Computed values

| Compound | Space group | Case | Functional | Remark | Total energy with respect to the P-3m1 configuration with 33% unlike-atom pairs [meV/atom] |
|---|---|---|---|---|---|
| Ba2PbS3 | P-3m1, #164 | P3m1 ordering, 33% unlike pairs | HSE06 | - | -0.008 |
| BaSn2Te3 | P-3m1, #164 | P3m1 ordering, 17% unlike pairs | r2SCAN0 | doubtful: it includes the strain energy of another functional's geometry | -12.42 |